According to r2SCAN+rVV10, TiSi(110) (FeB type) covered by Zr(0001) (remark: this method failed its lab check) has a wetting angle of 44 °.
At the r2SCAN+rVV10 level, Al-terminated Ti3AlC2(0001) (312 MAX type) covered by Ti(0001) (remark: this method failed its lab check) shows a wetting angle of 51 °.
According to r2SCAN+rVV10, C-terminated MoC(0001) (tungsten carbide type) covered by Au(001) has a wetting angle of 19 °.
At the r2SCAN+rVV10 level, Au(001) on Si-ended W5Si3(110) (W5Si3 structure) shows a wetting angle of 16 °.
According to r2SCAN+rVV10, Cd(0001) on Si3N4(0001) (β-silicon nitride structure) (remark: this method failed its lab check) has a wetting angle of 43 °.